LiAgSiS₃ (#14), P at the S position
functional: r2SCAN+rVV10, against HSE06's band edges
depth of the defect's deepest level from the nearer band edge: 1.36 eV
acceptor energy level EA measured from the top of the valence band: 1.36 eV
classical capture barrier: 3.48 eV

CdZn₂Sn₃N₆ (#33)
functional: r2SCAN+rVV10
calculated density: 6.73 g/cm^3
formation energy ΔEcp relative to the most competing phases: 32 meV per atom
cohesive energy Ec: 3.71 eV per atom

BaCdAlF7 (P2/c)
functional: r2SCAN+rVV10
compression modulus: 81 GPa

Nb₂CSe₂ (#164), (0001) surface plane
functional: r2SCAN
surface energy: 0.05 J m⁻²

ZrCo₄Zn (#216)
functional: r2SCAN
E_f: -0.17 eV per atom

MgBeF₄ (#152), (01-12) surface plane
functional: r2SCAN+rVV10
IP: 9.48 eV

Al3VO6 (P-1)
functional: r2SCAN+U
volume: 9.9 Å³ per atom

Nb3Au (Pm-3n)
functional: r2SCAN
calculated density: 11.12 g/cm^3
formation energy ΔEcp relative to the most competing phases: 5 meV per atom
cohesive energy Ec: 5.81 eV per atom
density of states at the Fermi level: 1.39 per eV per atom

La₄Pt₆O₁₉ (#164)
functional: r2SCAN
remark: the magnetic order is undecided
maximum local magnetic moment: 0.32 Bohr magnetons
magnetisation μ0M: 0.06 T
absolute DOS spin polarization at EF: 70 %
magnetic energy difference ΔE = E_other − EFM (lowest-energy other order): 0.0 meV per magnetic atom

NaBiS2 (I41/amd)
functional: r2SCAN
E_f: -0.85 eV per atom

Cs₃K₃Ba₄Ta₂O₁₂ (#22)
functional: r2SCAN+rVV10
G: 16 GPa
elastic modulus: 41 GPa

Ca₃HfZrO₇ (#4)
functional: r2SCAN, of the electrons alone, at long wavelengths
double refraction: 0.019
refractive index (RI): 1.982

Zn₃CrN₄ (#31)
functional: HSE06
volume: 11.4 Å³ per atom

ZrAl (P4/mmm)
functional: r2SCAN
E_f: -0.48 eV per atom
lab value: ZrAl (Cmcm): formation enthalpy -85 kJ/mol

KYS2 (R-3m), (10-14) surface
functional: r2SCAN+rVV10
IP: 5.05 eV

RbZnP (#194)
functional: HSE06
calculated band gap: 1.50 eV

Co₄Si (#2), H at an interstitial site
functional: r2SCAN
binding energy of a single interstitial H atom: -0.07 eV
ΔV on adding one H atom: 2.0 Å3
net cell magnetic moment change ΔM for one added H atom: -0.73 Bohr magnetons
net moment loss −ΔM on addition of one H atom: 0.73 Bohr magnetons

Na₂ThOs₄Si₂P₂ (#139)
functional: r2SCAN
compression modulus: 113 GPa

TlGeCl₃ (#33)
functional: r2SCAN+rVV10
electron effective mass in the lightest direction: 0.56 mₑ
effective electron mass mn* in the direction of largest mass: 2.61 mₑ
interband spacing to the next-higher band at the electron band edge: 0.17 eV
closest approach in energy of the next band to the lowest conduction band in the vicinity of the CBM: 0.00 eV
splitting between the spin-up and spin-down conduction band minima: 0.00 eV
hole effective mass in the lightest direction: 0.42 mₑ

Ta₃MoS₈ (#194)
functional: r2SCAN+rVV10
barrier height for layer gliding: 1.91 meV/Å²
energy barrier for interlayer sliding at the more resistant gap if two exist: 1.91 meV/Å²

Li₂Mg₂₇Zn₈Hf₂O₄₀ (#1)
functional: HSE06
calculated band gap: 4.36 eV

NiPd4SnSi (P4/mmm)
functional: r2SCAN
compression modulus: 176 GPa

Mo₂Pt (#11), (001) surface plane, slab: large
functional: r2SCAN
fluorine adsorption energy calculated with the r²SCAN functional: -0.65 eV

Rb₃AlP₂ (#72)
functional: r2SCAN+rVV10
volume: 31.3 Å³ per atom

MgGa₂Se₄ (#55)
functional: r2SCAN+rVV10
volume: 24.4 Å³ per atom

MgBeTe₂ (#122)
functional: HSE06
calculated band gap: 2.90 eV

Ni₃SnN (#221), (111) surface plane, no spin
functional: r2SCAN
E_vac − EF: 4.81 eV

NiNb7V7AsO32 (P1)
functional: r2SCAN+U
compression modulus: 223 GPa

InTaS2 (P-6m2)
functional: r2SCAN+rVV10
remark: with most of the surface rearranged
average surface energy of the equilibrium crystal shape: 0.82 J m⁻²
proportion of the equilibrium particle surface occupied by the dominant facet type: 32 %
flatness of the equilibrium crystal habit: 2.14
particle elongation (Gibbs–Wulff construction): 1
Wadell sphericity of the Wulff polyhedron: 0.88
formation energy of a 5 nm nanoparticle: -0.881 eV per atom

Ba3V2S8 (C2/c)
functional: r2SCAN
calculated density: 3.72 g/cm^3
formation energy ΔEcp relative to the most competing phases: -20 meV per atom
cohesive energy Ec: 4.71 eV per atom

AuSc15Ge8Se32 (C2/m)
functional: r2SCANh
calculated density: 4.61 g/cm^3
formation energy ΔEcp relative to the most competing phases: 109 meV per atom

TlBa₂SbO₆ (#12)
functional: r2SCAN
calculated density: 7.74 g/cm^3
formation energy ΔEcp relative to the most competing phases: -46 meV per atom
cohesive energy Ec: 4.69 eV per atom